Calculated properties

At the r2SCAN level, Ga incorporated on the Au sublattice (Ga(Au)) (4-fold site) in Ba2PdAu3Zn4 [P-4m2] (substitution level 1/12) shows a substitution energy of 0.58 eV.
According to PET-OMAD-S (machine-learned potential), Ta incorporated on the Nb sublattice (Ta(Nb)) in YNb2Al4 [I4/mmm] (substitution level 1/8) has a substitution energy of 0.20 eV.
At the PET-OMat-S (machine-learned potential) level, Ta substituting for Al in rhombohedral LaAlO3 [R-3c] (1 in 8) shows a substitution energy of 3.09 eV.
According to r2SCAN, I incorporated on the Cl sublattice (I(Cl)) (next to 5 Ag and 1 Na) in NaAg2Cl3 [I4/mmm] (substitution level 1/15) has a substitution energy of 0.67 eV.